Simulation summary

Calculations on the Sc-Ag-Au-Al compound Sc₆Ag₅AuAl₆ (space group P3, #143) with PET-OMAD-S (machine-learned potential) yield a bulk elastic modulus of 91 GPa.

Calculations on the cerium gadolinium manganese silicide Ce₂GdMn₆Si₆ (space group Fmmm, #69) with SevenNet-0 (machine-learned potential) yield a Hill-averaged shear modulus GH of 45.07 GPa, a VRH-averaged elastic modulus E of 120.7 GPa, a maximum zone-centre phonon frequency ω_max of the modelled cell of 377.4 1/cm, an E_mix (ref. GdMn₂Si₂ and CeMn₂Si₂, both I4/mmm) of 1.696 meV/atom, a Poisson's ratio from the Hill-averaged bulk and shear moduli of 0.339 and a longitudinal wave speed cL in a polycrystal of 5.358 km s⁻¹.

With GGA-PBEsol, we obtain for the Y-Sc-Au-Ag compound YScAuAg (space group P4mm, #99) an E_form of -0.59 eV per atom.

Calculations on Sr replacing Bi (6-fold site) in bismuth niobium oxide BiNbO₄ (space group P1̄, #2) (with 25% strontium) with BLYP yield a total magnetic moment per cell of 0.943 Bohr magnetons and a largest on-site spin moment of 0.140 Bohr magnetons.